Simulation summary

compound  space group  method  bulk modulus B0 [GPa]
AgSbTe  Pnma  DFT (r2SCAN)  39
Na₂N₂F  R3̄m  r2SCAN+rVV10  46
calcium tin oxide Ca₆SnO₈  Fm3̄m  DFT (r2SCAN)  108
hafnium iron germanide HfFeGe  P6̄2m  DFT (r2SCAN)  146
potassium gold selenide KAuSe₂  P4/mbm  r2SCAN+rVV10  28
silver copper aluminum sulfide AgCuAl₂S₄  I4̄2m  r2SCAN+rVV10  84
AuIn3O6  P-1  r2SCAN+rVV10  177
TaBa₃P₃O  Pnma  r2SCAN+rVV10  46
niobium vanadium carbide NbV₂C  C2/m  DFT (r2SCAN)  214
EuB₂O₄  Pbcn  DFT (r2SCAN)  77
BaBi₂O₇B₂  P6₃/m  r2SCAN+rVV10  74
Li2MgIn8  P4/mmm  DFT (r2SCAN)  40
ErFe2Al  Pmma  DFT (r2SCAN)  95
C₆O₃N₆  P2₁  r2SCAN+rVV10  11
lutetium bismuth telluride LuBiTe₃  R3m  r2SCAN+rVV10  31
iron titanium oxide Fe₁₃Ti₇O₃₀  P1  r2SCAN+U  191
scandium titanium nitride Sc₃TiN₄  Pm3̄m  DFT (r2SCAN)  232
gallium aluminum antimonide Ga₃AlSb₄  P4̄3m  r2SCAN+rVV10  56
Ca₃MgAl₈ intermetallic  R3m  DFT (r2SCAN)  62
Li₄MgAu intermetallic  P6/mmm  DFT (r2SCAN)  35
chalcopyrite CuBSe₂  I4̄2d  DFT (r2SCAN)  98
strontium yttrium copper oxide Sr₂YCu₃O₇  Pmmm  DFT (r2SCAN)  140
MnNi₄ intermetallic  I4/m  DFT (r2SCAN)  188
sodium arsenide Na₄As₃  Cmcm  r2SCAN+rVV10  29